Computed values

We ran WC on U2Ir2Ga (P4/mbm) and found that its average DOS within approximately ±0.2 eV of the Fermi level is 1.855 states/eV per atom, its spin polarization near the Fermi level is 38.10 % and its maximum local spin moment is 0.481 μB. When Mo6SnSi (P4/mmm) is calculated with r2SCAN+rVV10+SOC, the average DOS within approximately ±0.2 eV of the Fermi level is 0.766 states/eV per atom. We ran LAK on RuRh2Al3 (P4/mmm, No. 123) and found that its average DOS within approximately ±0.2 eV of the Fermi level is 0.255 states/eV per atom. When W5TiNi2 (P-4m2, No. 115) is calculated with r2SCAN+rVV10, the average DOS within approximately ±0.2 eV of the Fermi level is 1.117 states/eV per atom. When ZnP2 (R3m, No. 160) (biaxially strained by +1% in the (11-20) plane, cell otherwise fixed) is calculated with HSE, the average DOS within approximately ±0.2 eV of the Fermi level is 0.274 states/eV per atom and the average band velocity magnitude at E_F is 11.01 10⁵ m/s. When Zr4Ti2MoBi (Amm2, No. 38) is calculated with HSE12s, the average DOS within approximately ±0.2 eV of the Fermi level is 0.523 states/eV per atom. When Mn2PbAl (P4/mmm, No. 123) (keeping the Mn2GaAl lattice) is calculated with GGA-PBEsol, the average DOS within approximately ±0.2 eV of the Fermi level is 0.911 states/eV per atom, the average band velocity magnitude at E_F is 2.892 10⁵ m/s, the spin polarization near the Fermi level is -68.63 % and the maximum local spin moment is 1.252 μB. When Mo3Co2Cu3 (R32, No. 155) is calculated with r²SCAN (remark: doubtful: a missing or small moment may come from starting with too little spin, or none), the average DOS within approximately ±0.2 eV of the Fermi level is 0.955 states/eV per atom. When ZrPd5Zn (P4/mmm) is calculated with HSE, the average DOS within approximately ±0.2 eV of the Fermi level is 0.288 states/eV per atom, the polycrystalline shear modulus in the Voigt-Reuss-Hill approximation is 54.90 GPa, the VRH-averaged elastic modulus E is 146.2 GPa, the elastic modulus C11 is 215.3 GPa, the elastic modulus C12 is 103.6 GPa and the elastic modulus C13 is 126.1 GPa. We ran rMS-RPBEl on Hf4Ga2GeC (P-3m1) (on the lattice of Ti4Ga2GeC) and found that its average DOS within approximately ±0.2 eV of the Fermi level is 0.482 states/eV per atom. When CoRu5 (Amm2, No. 38) is calculated with r²SCAN, the average DOS within approximately ±0.2 eV of the Fermi level is 0.843 states/eV per atom, the spin polarization near the Fermi level is -7.45 % and the maximum local spin moment is 1.615 μB. We ran GGA-PBEsol on NbPd3Pt5 (Imm2, No. 44) (remark: doubtful: the average over energy may be far from the value at the Fermi level itself, and can even change the other way) and found that its average DOS within approximately ±0.2 eV of the Fermi level is 0.839 states/eV per atom. We ran GGA-PBEsol on TaTi3C2Si2 (Pmm2, No. 25) and found that its average DOS within approximately ±0.2 eV of the Fermi level is 0.552 states/eV per atom. We ran HISS on BaSn5 (P6/mmm, No. 191) (remark: doubtful) and found that its average DOS within approximately ±0.2 eV of the Fermi level is 0.340 states/eV per atom. When LaTa2Ge2 (I4/mmm, No. 139) (-0.75% (100) biaxial strain) is calculated with r²SCAN, the average DOS within approximately ±0.2 eV of the Fermi level is 0.297 states/eV per atom, the E_strained − E_unstrained is 1.158 meV per atom and the mean in-plane stress (negative in compression) is -1.067 GPa. When CsTcF6 (R-3m, No. 166) is calculated with GGA-PBEsol (remark: doubtful: a missing or small moment may come from starting with too little spin, or none), the average DOS within approximately ±0.2 eV of the Fermi level is 2.007 states/eV per atom.